compound & space group & system & functional & remark & result \\
\hline
shandite Co3InSnS2 & - & Cl atom occupying a S lattice site, under the most favorable growth conditions for the defect & r2SCAN with HSE06 band edges & - & defect formation energy at mid-gap 1.26 eV \\
silver zinc phosphate (AgZnPO4) & P2_1/c, monoclinic & Sr atom occupying an Ag lattice site, under the most favorable growth conditions for the defect & r2SCAN with HSE06 band edges & - & defect formation energy at mid-gap 1.44 eV \\
D024 TiPd3 & P63/mmc & dilute V solute & r2SCAN & it replaces Ti; with a chemical potential of -2.16 eV for the replaced atom & solution energy relative to the elemental solute -0.75 eV \\
Ca2CoSbO6 & P21/c & (001) surface, ending in 2 O over CoSb and, on the other side, ending in Ca2O2 over 2 O & r2SCAN+U & - & average surface energy 1.29 J m⁻²; occupied surface-state energy relative to the VBM 0.14 eV; average isotropic surface stress (positive = tensile) 0.5 N/m \\
Ba3GeO & I4/mcm, tetragonal & (101) facet, half a layer of BaGe termination above Ba, from the bulk band edges & r2SCAN+rVV10 & - & EA 1.98 eV \\
wurtzite aluminum nitride & - & interstitial Cr, under the most favorable growth conditions for the defect & r2SCAN with HSE06 band edges & - & defect formation energy at mid-gap 6.43 eV \\
Sr2MgTeO6 & C2/m, monoclinic & F atom occupying an O lattice site, Wyckoff site 8j, x = 0.02, y = 0.26, z = 0.28, optimal growth conditions for forming the defect & r2SCAN with HSE06 band edges & further charges may be stable & formation energy (charge +1, Fermi level at VBM) -1.62 eV; formation energy (charge 0, Fermi level at VBM) 2.06 eV; formation energy (charge -1, Fermi level at VBM) 5.61 eV \\
diamond cubic Si & Fd-3m & Sb on Si's site next to interstitial C & HSE06 & - & (+2/+1) thermodynamic transition level above the valence band edge 0.01 eV; (+2/+1) thermodynamic transition level below the conduction band edge 1.13 eV; (+1/0) thermodynamic transition level above the valence band edge 0.67 eV; (+1/0) thermodynamic transition level below the conduction band edge 0.48 eV; (0/−1) thermodynamic transition level above the valence band edge 1.05 eV; (0/−1) thermodynamic transition level below the conduction band edge 0.09 eV \\
Al(OH)2I·2H2O & C2/c, monoclinic & (110) facet, H termination above I & r2SCAN+rVV10 & - & calculated band gap energy at the crystal face 4.45 eV \\
arsenic(V) oxide (As2O5) & P2_12_12_1, orthorhombic & As self-interstitial & r2SCAN with HSE06 band edges & - & (+1/0) thermodynamic transition level above the valence band edge 3.70 eV; (+1/0) thermodynamic transition level below the conduction band edge 0.07 eV \\
Ge0.75Sn0.25S & Pnma & random alloy & r2SCAN+rVV10 & - & average volume per atom 22.0 A^3/atom \\
CsMn2V2O7Cl & Pma2, orthorhombic & (001) facet, Mn termination above Cl, from the bulk band edges & r2SCAN+U & - & EA 3.01 eV \\
TiCrC & P-62m & (0001) surface, ending in Cr3C2 over Ti3C & r2SCAN & - & E_vac − E_F 3.60 eV \\
C16H13ClO2S & P-1, triclinic & C vacancy, 2i site, fractional coordinates 0.31, 0.05, 1.02, in equilibrium with the competing phases the host would decompose into & r2SCAN+rVV10 with HSE06 band edges & - & formation energy (charge 0, Fermi level at VBM) 1.00 eV \\
YbAg2 & I4/mmm, tetragonal & (101) facet, Ag termination above Ag & r2SCAN & - & E_vac − E_F 4.09 eV \\
wurtzite GaN & P63mc & Li on Ga's site next to Mn on Ga's site & r2SCAN & - & (+1/0) thermodynamic transition level above the valence band edge -0.02 eV; (0/−1) thermodynamic transition level above the valence band edge 1.20 eV; (−1/−2) thermodynamic transition level above the valence band edge 1.73 eV; (−2/−3) thermodynamic transition level above the valence band edge 2.69 eV \\